First-principles data

MoRu2Al, (110)-oriented film, ca. 8 Å thick, outermost ruthenium exchanged for platinum | DFT (r2SCAN) | work function: 4.76 eV
Y2Sc2In3N7 [C2/m], neutral Va_Sc, calculated in a cell of 42 atoms | hybrid DFT (HSE06) (remark: doubtful: the moment doesn't fit the electron count, so bands are partly filled on this k-mesh) | calculated widest gap near the Fermi level: 1.624 eV | calculated gap between filled and empty levels: 0.000 eV | net spin moment of the cell: 2.5 μB | largest spin moment on one atom: 0.450 μB
Ta2IrGa3 [P6_3/mmc], neutral Va_Ga, 36-atom supercell, referenced to the pure elements | PET-OMAD-S (machine-learned potential) | formation energy: 1.17 eV
nevskite (BiSe) [P-3m1], V substituting for Bi (site 1 of 3), 1 in 18 | r2SCAN+D3(BJ) | lattice constant a: 4.155 Å | lattice constant c: 23.54 Å | mean distance from the doped site to its 6 nearest neighbours: 2.699 Å | change in volume per atom: -2.122 %
La5Ag3 [P4/mmm], (110)-oriented surface, 10.6 Å thick film | DFT-PBEsol | calculated band gap: 0.00 eV
Rb2CdPb [Cmcm], In_Pb, substituted fraction x = 1/8 | DFT (r2SCAN) | net spin moment of the cell: 1 μB
Zr3Fe [Cmcm], (100) surface, 6.5 Å film | hybrid DFT (HSE06) | calculated band gap: 0.00 eV
In2Ga5Sb7 [R3m], neutral Va_Sb (site 1 of 7), 42-atom supercell, referenced to the pure elements | DFT (r2SCAN) (remark: doubtful) | formation energy: 3.26 eV